DFT results

With DD-r²SCANH, we obtain for Al4SnSiTe2 (No. 82) (fixed Al4SnSiSe2 cell) a computed smallest direct gap of 1.433 eV.